Simulation summary

Compound & Space group & System & Method & Result \\
\hline
NiSi$_3$P$_4$ & #121 & - & r2SCAN+rVV10 & net magnetic moment 0.0 μB per atom \\
Co2NbGa & Fm-3m & (211) surface & r2SCAN+rVV10 & work function 4.0 eV \\
LuAg$_8$Mg$_{16}$Ga$_7$Te$_{32}$ & #121 & - & HSEsol & calculated band gap 2.1 eV \\
ZnIn$_2$TeS$_3$ & #156 & - & r2SCAN+rVV10 & calculated band gap 0.0 eV \\
TaW$_7$ (110) & #229 & - & RPBE & adsorption energy of CO by RPBE -1.711 eV \\
Ca$_3$MoO$_6$ & #14 & - & r2SCAN+rVV10 & density 4.10 g/cm³; energy above competing phases 3 meV/atom; cohesive energy 5.96 eV/atom \\
TiZn16Ge15As8P24 & P1 & - & r2SCANh & formation energy -0.3 eV per atom \\
AgAlSnS4 & I-4 & - & r2SCANh & volume 24 Å³ per atom \\